DFT results

With r2SCAN, we obtain for O at the N position (ON) (next to 1 Hf, 1 Ti and 4 Zr) in tetragonal ordered Hf₀.₂Zr₀.₆Ti₀.₂N (I4mm, #107) (4% O doping) a lattice constant a of 3.195 angstrom, a c of 22.61 angstrom, an average distance from the dopant site to its 6 nearest neighbors of 2.335 angstrom and a ΔV_atom/V_atom of 0.065 %.